Simulation summary

r2SCAN+SOC predicts that Sc3AsS (P2_1/m) (remark: doubtful: it includes the strain energy of another functional's geometry) has a formation energy of -1.50 eV per atom. DFT-r2SCAN predicts that TiMnIrPd (P42/mmc) has an elastic constant C13 of 169.2 GPa, an elastic constant C33 of 278.4 GPa, an elastic constant C44 of 106.8 GPa, a largest spin moment on one atom of 3.935 μB, a Poisson's ratio (Hill average) of 0.311 and a longitudinal speed of sound in a polycrystal of 5.191 km/s. MACE-MPA-0 (machine-learned potential) predicts that Cd3SiO (Imma) has a formation energy of -0.16 eV per atom. MACE-MPA-0 (machine-learned potential) predicts that Ni3CuAl2 (P3m1) (biaxially strained by -1.2% in the (11-20) plane) has a volume of 12.0 Å³ per atom. PET-OMAD-S (machine-learned potential) predicts that Zr3In2S6 (C2/m) (-0.75% biaxial strain in the (010) plane) has an energy relative to the unstrained cell of 0.753 meV/atom and a mean in-plane stress, positive in tension of -0.712 GPa. DFT-HSE06 gives Hg2Be2SeTe3 (P3m1) (+2.4% biaxial (10-10) strain at constant perpendicular cell length) a calculated smallest direct gap of 0.264 eV. MACE-MPA-0 (machine-learned potential) predicts that Sn3Ti3CoSeS (P-6) has a lowest optical phonon at the zone centre (negative if imaginary) of -54.54 cm⁻¹. DFT (LDA) gives W2MoS2Se2Te2 (P3m1) (remark: doubtful: the gap is so narrow that the bands may be crossed or inverted) a calculated band gap of 0.02 eV. r2SCAN+D4 gives γ-MgH2 (Pbcn) (under uniaxial strain of +1.6% in the [010] direction, other dimensions fixed) an electron effective mass of 0.53 electron masses. MACE-MPA-0 (machine-learned potential) predicts that Ca2CoPt3 (R-3m) (remark: not the ground state) has an elastic constant C44 of 40.72 GPa, a Poisson's ratio (Hill average) of 0.302, a longitudinal speed of sound in a polycrystal of 3.979 km/s, a transverse speed of sound in a polycrystal of 2.120 km/s and an elastic Debye temperature of 267.9 K. SevenNet-l3i5 (machine-learned potential) predicts that Li7Au2 (P-31m) has a bulk modulus of 27 GPa. DFT-r2SCAN predicts that Zr6Ge2N (P-31m) (-1% biaxial strain in the (11-20) plane) has a density of states within about 0.2 eV of the Fermi level of 0.677 states/eV per atom, an energy relative to the unstrained cell of 1.344 meV/atom and a mean in-plane stress, positive in tension of -1.384 GPa.